Computed values

PBEsol predicts that Al in place of Si at the WSi₂(110) (tetragonal) / TiN(111) (Ti-terminated) coincidence interface (Γ = 1/0.71 atoms/nm², 4:9 interface supercell, twisted by 0.2°, TiN lattice strained 1.2% and 0.4%) (remark: not checked against measurements; an idealized interface, with no sites tried inside the TiN) has an energy of the solute at its most stable segregation site minus that on a substitutional site in bulk WSi₂ of 0.11 eV.
r2SCAN predicts that Ni replacing W at the (114)[11̄0] STGB in C11b WSi₂ (replacing the least crowded tungsten atom, one solute atom for every 0.82 nm²) (remark: not checked against measurements) has a segregation energy relative to a substitutional site in bulk WSi₂ (negative = favorable segregation) of -1.43 eV.